Calculated properties

When a K<sub>Cs</sub> center in PtCs<sub>2</sub>F<sub>4</sub>Cl<sub>2</sub> [I4/mmm] (1 in 8) is calculated with HSE03, the calculated widest band gap in the vicinity of the Fermi level is 3.233 eV and the calculated E<sub>LUMO</sub> − E<sub>HOMO</sub> is 3.233 eV. We ran DFT-HSE06 on AlGa<sub>5</sub>P<sub>4</sub>Sb<sub>2</sub> [Pmm2] and found that its calculated widest band gap in the vicinity of the Fermi level is 1.022 eV and its calculated E<sub>LUMO</sub> − E<sub>HOMO</sub> is 1.022 eV. When Mg substituting for In in InFeB2O6 [R-3] (1 in 7) is calculated with TM (remark: not the ground state), the calculated widest band gap in the vicinity of the Fermi level is 0.911 eV and the calculated E<sub>LUMO</sub> − E<sub>HOMO</sub> is 0.000 eV. As measured, As2Te3 (C2/m) has a band gap of 1.0 eV (298 K). When alpha-As<sub>2</sub>Te<sub>3</sub> [C2/m] is calculated with vdW-DF-cx, the calculated widest band gap in the vicinity of the Fermi level is 0.369 eV and the calculated E<sub>LUMO</sub> − E<sub>HOMO</sub> is 0.369 eV. We ran CAM-B3LYP on a Co<sub>In</sub> center (next to 1 Ga and 3 S) in ordered In<sub>0.5</sub>Ga<sub>0.5</sub>S<sub>0.5</sub>Se<sub>0.5</sub> [R3m] (12.5% Co) (remark: doubtful) and found that its calculated widest band gap in the vicinity of the Fermi level is 2.572 eV. As measured, undoped SiO2 (phase not stated) has a band gap of 9.0 eV (300 K). We ran DFT-HSE06 on a Fe<sub>Si</sub> center (site 1 of 2) in keatite (SiO<sub>2</sub>) (1 in 12) and found that its calculated widest band gap in the vicinity of the Fermi level is 2.340 eV, its calculated E<sub>LUMO</sub> − E<sub>HOMO</sub> is 2.211 eV, its total magnetization of the cell is 4 μB and its maximum spin magnetic moment on a single atom is 3.447 μB. We ran DFT-HSE06 on NiPt<sub>2</sub>Cs<sub>2</sub>Se<sub>4</sub> [Fmmm] and found that its calculated widest band gap in the vicinity of the Fermi level is 1.968 eV and its calculated E<sub>LUMO</sub> − E<sub>HOMO</sub> is 1.968 eV. When Zn<sub>7</sub>AlCd<sub>4</sub>S<sub>12</sub> [Cm] (close pair) is calculated with DFT-PBEsol, the calculated widest band gap in the vicinity of the Fermi level is 1.162 eV and the calculated E<sub>LUMO</sub> − E<sub>HOMO</sub> is 0.000 eV.